Calculations on the etch step (*O)3Si(CH3) + HCl(g) → (*O)3SiCl + CH4(g) (HCl replacing CH3) on α-cristobalite SiO2(101) surface with 4.9 single silanols/nm² (A_cell = 1.63 nm²) with r2SCAN+rVV10 (remark: this method missed its lab check on barriers) yield an activation barrier relative to the adsorbed reactants of 2.02 eV.